| crystal | space group | theory | total magnetic moment per atom [μB/atom] |
|---|---|---|---|
| Si11As4 | F-43m | r2SCAN | 0.00 |
| GeSe2 | R-3m, No. 166 | rev-vdW-DF2 | 0.00 |
| Sc3BiSb2 | P-3m1 | r2SCAN | 0.00 |
| ordered In1.2Ga0.8Te5 | I-4, No. 82 | r2SCAN+rVV10 | 0.00 |